Simulation summary

| crystal | symmetry | system | functional | remark | work function Φ [eV] |
|---|---|---|---|---|---|
| La$_{3}$GaSi (lanthanum gallium silicide) | P2$_{1}$/m | (1 0 0) surface plane, film 13.7 angstroms in thickness | MS-PBEl | - | 3.86 |
| FeCoSi (iron cobalt silicide) | P$\bar{6}$2m | (10$\bar{1}$0) surface plane, film 15.2 angstroms in thickness | DFT-PBEsol | - | 4.66 |
| V$_{2}$CGe | P6$_{3}$/mmc | (11$\bar{2}$0) surface plane, film 4.5 angstroms in thickness | r²SCAN+D3(BJ)-ATM | - | 4.31 |
| PdRhSe$_{3}$ (palladium rhodium selenide) | R$\bar{3}$ | (10$\bar{1}$0) surface plane, film 7.3 angstroms in thickness | DFT (r2SCAN) | - | 5.21 |
| CuAsSe | Pnma | (1 0 0) surface plane, film 5.8 angstroms in thickness | optB88-vdW | - | 4.48 |
| IrPd$_{5}$ intermetallic | P$\bar{6}$m2 | (11$\bar{2}$0) surface plane, film 8.2 angstroms in thickness | vdW-DF3-opt2 | - | 5.20 |
| NiAg$_{2}$Cu$_{4}$ intermetallic | I4mm | (1 0 0) surface plane, film 4.1 angstroms in thickness | r²SCAN+rVV10 | doubtful: the cells may differ in a second way, such as a distortion that only some of them made, so their differences needn't come from the stated change | 4.28 |
| Zr2NiCu | P21/m | (001) surface, 17.8 Å film | DFT (r2SCAN) | - | 2.99 |
| SrNiGe$_{2}$ (strontium nickel germanide) | Cmmm | (1 0 0) surface plane, film 6.2 angstroms in thickness | HSEsol | - | 3.80 |
| Ti$_{2}$Ga$_{5}$ intermetallic | P4/mbm | (1 0 0) surface plane, film 9.0 angstroms in thickness | DFT (r2SCAN) | - | 3.92 |
| RhPtCu$_{2}$ intermetallic | R3m | (11$\bar{2}$0) surface plane, film 8.0 angstroms in thickness | DFT (r2SCAN) | - | 4.69 |
| CaYS$_{2}$ (calcium yttrium sulfide) | - | thin (110)-oriented layer, parent-cubic {100} orientation, thickness of about 11 Å, with replacement of the outermost calcium by strontium | AM05 | doubtful | 1.45 |